DFT results

* PtRh5 [P4/mmm, #123]: HSE03 density of states within about 0.4 eV of the Fermi energy 1.064 states/eV per atom
* CoNi5O8 [F-43m, #216], +2% biaxial strain parallel to (111), zero out-of-plane strain: r2SCAN meta-GGA (remark: doubtful: the cells may be in different spin or electronic states, so their differences needn't come from the stated change) density of states within about 0.4 eV of the Fermi energy 0.772 states/eV per atom, spin polarization near the Fermi level 30.14 %, max. atomic spin moment ms 2.364 Bohr magnetons
* AlNi12P3 [P4/mmm, #123]: DFT-LDA density of states within about 0.4 eV of the Fermi energy 0.739 states/eV per atom
* Al3As2B4Sb5 [Imm2, #44]: r2SCAN+rVV10 density of states within about 0.4 eV of the Fermi energy 0.059 states/eV per atom
* CoIr7 [I4/mmm, #139]: DFT-LDA density of states within about 0.4 eV of the Fermi energy 1.101 states/eV per atom, max. atomic spin moment ms 0.970 Bohr magnetons
* CuPt3Zn4 [Cmcm, #63]: DFT-LDA density of states within about 0.4 eV of the Fermi energy 0.256 states/eV per atom
* Al2Ir2NiRh [P4mm, #99], pressurized to 5 GPa: WC density of states within about 0.4 eV of the Fermi energy 0.895 states/eV per atom
* ordered SiAs0.5P0.5 [Amm2, #38]: DFT (PBEsol) density of states within about 0.4 eV of the Fermi energy 0.212 states/eV per atom
* C20H20AsF6O4S12 [P-1, #2], pressurized to 4 GPa: r2SCAN+D3(BJ) density of states within about 0.4 eV of the Fermi energy 0.062 states/eV per atom
* Zr2Ti2Mo3N7 [R3m]: r2SCAN meta-GGA density of states within about 0.4 eV of the Fermi energy 0.494 states/eV per atom
* Zr2Fe2GeSb [I-42d], spins ferromagnetic: DFT-LDA density of states within about 0.4 eV of the Fermi energy 1.417 states/eV per atom, spin polarization near the Fermi level -51.87 %, max. atomic spin moment ms 1.203 Bohr magnetons
* MoTlOF2 [Imma], Imma order: BLYP density of states within about 0.4 eV of the Fermi energy 0.498 states/eV per atom
* CoFe2Ge8Ni [Immm, #71], (010) in-plane biaxial strain of -1.6%: r2SCAN meta-GGA density of states within about 0.4 eV of the Fermi energy 0.266 states/eV per atom, spin polarization near the Fermi level 38.83 %, max. atomic spin moment ms 0.946 Bohr magnetons
* Ta5VRhNi [P1]: DFT-LDA density of states within about 0.4 eV of the Fermi energy 0.892 states/eV per atom
* Pd5TeV [P4/mmm, #123]: r2SCAN meta-GGA density of states within about 0.4 eV of the Fermi energy 0.715 states/eV per atom, max. atomic spin moment ms 1.952 Bohr magnetons
* Se3Ta4TeTi4 [I4mm, #107], constrained to the Hf4Ta4TeSe3 lattice: r2SCAN+D3(BJ) density of states within about 0.4 eV of the Fermi energy 0.676 states/eV per atom, polycrystalline shear modulus in the Voigt-Reuss-Hill approximation 34.40 GPa, modulus of elasticity (Hill average) 79.47 GPa, elastic stiffness c13 7.81 GPa, elastic stiffness c44 20.51 GPa, isotropic aggregate VS 2.003 km/s